DFT results

We ran LAK on r2SCAN geometries on an O atom (bonded to 1 Ga and 2 Zn at 1.79 to 1.99 Å) in amorphous Ga-Zn oxide (Ga:Zn = 1:1) (defect-free, quenched sample 4) (remark: such values missed their lab check; a learned potential made the glass; the sign means little, as η is near 1) and found that its ¹⁷O NMR quadrupolar coupling parameter C_Q is 4.87 MHz.
We ran r2SCAN on HSE06 geometries on substitutional Ga paired with substitutional Se in Si (charge 0, spin 1/2, about C3v symmetry, nucleus: Si with 4 Si at 2.36 Å, 4.49 Å from the atom with the most spin, mean of 3 alike) (remark: probably depends on the cell's size; the isotropic part lacks core polarization) and found that its ²⁹Si isotropic hyperfine coupling constant is -10.5 MHz and its b(²⁹Si) (A∥ = a + 2b) is 0.09 MHz.
We ran rev-vdW-DF2 on CHCCHCC adsorbed on Al/Co-terminated CoAl(110) precovered with 3.3 I per nm² (0.91 nm² cell) and found that its nearest-neighbour C_ads–Co_surf distance is 1.84 angstrom, its nearest-neighbour C_ads–Al_surf distance is 2.14 angstrom, its longest carbon-carbon bond length in the adsorbate is 1.44 angstrom and its C–H bond length in the adsorbate is 1.10 angstrom.
We ran LAK on r2SCAN geometries on an O atom (bonded to 2 Ga and 1 Zn; 3.32 Å from the defect) at an O vacancy holding two H (charge +2; as one H on metal and a hydroxyl; the missing O was bonded to 4 Zn; nearest metals Zn at 1.8 Å, Zn at 1.9 Å, Zn at 2.1 Å, Zn at 2.4 Å and Zn at 3.4 Å) in amorphous Ga-Zn oxide (Ga:Zn = 1:2) (remark: such values missed their lab check; a learned potential made the glass) and found that its ¹⁷O NMR quadrupolar coupling parameter C_Q is 4.13 MHz.
When cyclo[CH2CH2CHCHCH2CHCHCH]* + O* → cyclo[CCHCH2CH2CHCHCH2CH]* + OH* on Pt(111) is calculated with RPBE//rev-vdW-DF2 (remark: not checked against measurements), the reaction energy with each species adsorbed separately is 0.05 eV.
We ran r2SCAN on antisite Si on the Hf sublattice paired with the H interstitial in zircon-type HfSiO4 (defect charge of -1) (remark: such values missed their lab check, which had only other elements) and found that its Hf 4f initial-state CLS (binding-energy scale, perfect-crystal reference) of one atom at a distance of 3.6 Å from the defect centre is -0.79 eV and its Hf 4f initial-state CLS (binding-energy scale, perfect-crystal reference) of one atom at a distance of 3.7 Å from the defect centre is 0.13 eV.
We ran HSE06 on F on O's site next to Sr on Zr's site in monoclinic ZrO2 (space group P21/c) (charge 0, spin 1/2, on the O site with 3 Zr at a mean 2.09 Å, about C1 symmetry, nucleus: O with 1 O at 2.09 Å and 4 Zr at 2.21 to 2.44 Å, 2.09 Å from the atom with the most spin) (remark: this charge is never the stable one) and found that its smallest-magnitude principal value of the ¹⁷O hyperfine tensor is -10.9 MHz, its ¹⁷O A-tensor eigenvalue of intermediate magnitude is -12.0 MHz, its largest-magnitude principal value of the ¹⁷O hyperfine tensor is -213 MHz and its core-polarisation term of the isotropic ¹⁷O HFCC is 57.8 MHz.
When Ga-site Fe paired with Ga-site Sc in GaN (q = 0, S = 5/2, approximately C1 symmetry) is calculated with PBEsol on HSE06 geometries, the total iron spin population is 3.80 electrons, the total gallium spin population is 0.17 electrons, the total nitrogen spin population is 0.99 electrons and the total scandium spin population is 0.04 electrons.
When the P21/c monoclinic phase of Hf0.75Zr0.25O2 with Si dopants occupying 3.12% of cation sites (fully relaxed Hf23Zr8SiO64 supercell, one special quasi-random structure) is calculated with LDA, the mean strain-clamped static permittivity, electronic plus ionic is 18.2, the ε_min^S (static, smallest principal value) is 15.2, the intermediate principal clamped static permittivity ε^S is 18.5 and the largest principal low-frequency dielectric constant, clamped (fixed strain) is 21.0.
When one CO molecule in a-GeSe2 (most favorable site in one cell, center to nearest glass atom 3.2 Å before insertion, shortest contact after insertion 3.22 Å for C–Se, no thermal motion) is calculated with r2SCAN+rVV10 (remark: a learned potential made the glass), the highest harmonic normal-mode frequency of the gas species with the glass network fixed is 2140 cm-1, the 2nd highest harmonic frequency from the guest-only partial Hessian is 200 cm-1, the 3rd highest harmonic vibrational wavenumber of the guest in the rigid glass is 110 cm-1, the 4th highest harmonic vibrational wavenumber of the guest in the rigid glass is 90 cm-1, the 5th highest harmonic vibrational wavenumber of the guest in the rigid glass is 80 cm-1 and the 6th highest harmonic vibrational wavenumber of the guest in the rigid glass is 60 cm-1.
When Ir on C's site in C (space group Fd-3m) (charge -1, no free-carrier scattering) is calculated with r2SCAN + T-matrix and Boltzmann transport (remark: this method missed its lab check on dopants that give free carriers; rough, as it's largely extrapolated to long waves), the κ_lat(300 K) at a defect concentration of 1×10²¹ cm⁻³ is 68.5 W m-1 K-1.
We ran RPBE + transition-state theory with a kT/h prefactor on missing O atom near the interface of amorphous Al2O3 with amorphous SiO2 (0.9 Å into the amorphous SiO2 from interface 1, total charge 0, reaction: Si-Si + H2O → Si-OH + H-Si) (remark: one path at one site in one model; an end point may not be fully relaxed; more than one step, with one saddle converged; not checked against measurements) and found that its log10(k_forward [s⁻¹]), ZPE included, at 125 °C is -10.3 and its log10(k_forward [s⁻¹]), ZPE included, at 400 °C is -0.6.